DFT results

1. P_Al at the RuAl(110)/α-quartz SiO2(0001) coincidence interface with O-terminated SiO2, 1 solute per 1.26 nm², 10:6 surface unit cell match, twist angle 0°, SiO2 strain 1.1% and -1%: r²SCAN (remark: not checked against measurements; an idealized interface, with no sites tried inside the SiO2; the partner has distorted; may not be fully relaxed; the host has moments that may be an artifact; the interface was relaxed in a higher electronic state; the conductor would break within itself first; the fracture surfaces are metastable; the bare oxygen-rich face may have a lower form) substitutional-solute segregation energy to the RuAl fracture surface from bulk RuAl (negative for favorable segregation) -0.58 eV
2. GaN, In_Ga-V_N associate, charge +2, spin 1/2, about Cs symmetry, nucleus: Ga with 4 N at 1.92 to 1.95 Å, 3.22 Å from the atom with the most spin: HSE06 ⁶⁹Ga quadrupole coupling constant 9.35 MHz, quadrupolar asymmetry parameter ηQ 0.65, Voronoi spin population of the atom 0.002 electrons, Ns↑ − Ns↓ in the atom's PAW sphere 0.001 electrons, integrated p spin density inside the atomic PAW sphere -0.001 electrons